Simulation summary

With HSE, we obtain for Ra2ScNpO6 (Fm-3m, No. 225) a theoretical direct gap E_g^dir of 2.98 eV.